| Formula | Space group | Case | Method | Surface formation energy [J m-2] |
|---|---|---|---|---|
| α-NaVO3 | C2/c | (001) surface, 5.6 Å film | DFT (PBE) | 0.32 |